According to PBEsol, the (201) surface of HfZr2Ge (P42/n) has a work function φ of 3.62 eV.

According to HSE06, Mn2TiO5 (P-1) has a formation enthalpy of -2.37 eV/atom.

At the r²SCAN+rVV10 level, rhombohedral MnIn31As31S (R3m) shows a volume per atom of 27.9 A^3/atom.

According to r2SCAN, tetragonal GaZr4N4 (P4mm) has a volume per atom of 13.2 A^3/atom.